Computed values

CaAg2GeS4 (I222), (100) slab, film 6.8 angstroms in thickness by BEEF-vdW -> calculated Eg^dir 1.496 eV